formula  symmetry  functional  result
Sc2Ru5GeB2  P4/mbm  r2SCAN meta-GGA  mean interband ε2 from 800 to 2500 nm 35
TlMn2Br6  P-31m  HSE06 hybrid DFT  sizes of the largest moments within atomic spheres (Mn) 4.50 μB
TlAg2RuCl6  R-3  r2SCAN+rVV10 shifted to the HSE06 gap  refractive index at 589 nm (across c) 2.02; refractive index at 589 nm (along c) 2.09
Ti2Te3  C2/m  r2SCAN meta-GGA  plasma frequency 1.34 eV; rms Fermi velocity 1.87 ×10⁵ m/s; resistivity times mean free path 56.6 ×10⁻¹⁶ Ω m²; lowest plasma frequency 0.85 eV; highest plasma frequency 1.80 eV; resistivity times mean free path along best axis 34.9 ×10⁻¹⁶ Ω m²